Formula, Space group, Method, Electron Fermi-surface complexity factor calculated with the HSE06 hybrid functional, Effective mass m* of electrons along the axis of smallest mass from the HSE06 hybrid functional [mₑ], HSE06 conduction-band effective mass in the heavy-mass direction [mₑ], Minimum same-k energy spacing from the lowest conduction band to the next near the conduction band minimum in HSE06 [eV], Assured electron Fermi-surface complexity factor Nv*K* at the HSE06 level, Assured DOS mass md* for electrons from HSE06 [mₑ]
MgBeSn2As4, I-4, HSE06 hybrid DFT, 1.8, 0.17, 0.28, 0.39, 0.9, 0.12
Tl2SnAs2Se6, P-3, HSE06 hybrid DFT, 1, 0.35, 0.38, 1.15, 1, 0.35
In3AsS6, P-1, HSE06 hybrid DFT, 1.2, 0.23, 1.08, 0.68, 1.2, 0.44
HfSiO4, I41/amd, HSE06 hybrid DFT, 9.4, 1.53, 23.21, 0.00, 8, 8.56
AgZnGaTe3, Cm, HSE06 hybrid DFT, 0.9, 0.09, 0.16, 1.3, 0.9, 0.11
K2SnP2S6, P-3, HSE06 hybrid DFT, 1.1, 0.26, 0.78, 1.82, 1.1, 0.36
GaGeI, Cmcm, HSE06 hybrid DFT, 4, 0.12, 0.43, 0.00, 1.2, 0.17
BaTe3O7, P2_1/c, HSE06 hybrid DFT, 2, 1.31, 10.97, 0.00, 2, 4.24
FeSi-type OsSi, P213, HSE06 hybrid DFT, 4.1, 1.48, 1.48, 0.15, 4.1, 3.79